Simulation summary

| Compound | System | Method | Remark | Isotropic ²⁷Al hyperfine coupling a [MHz] | Axial ²⁷Al hyperfine coupling b (A∥ = a + 2b) [MHz] |
|---|---|---|---|---|---|
| aluminium nitride | Zn_Al, charge +1, spin 1, about Cs symmetry, nucleus: Al with 4 N at 1.87 to 1.91 Å, 1.91 Å from the atom with the most spin, mean of 3 alike | DD-PBE0 on HSE06 geometries | the isotropic part lacks core polarization | -11.4 | 0.60 |
| α-aluminium oxide | Ptᵢ, charge +1, spin 1/2, about C1 symmetry, nucleus: Al with 4 O at 1.75 to 1.95 Å and 1 Pt at 2.19 Å, 2.19 Å from the atom with the most spin | PBEsol on HSE06 geometries | the isotropic part lacks core polarization | -24.0 | -0.13 |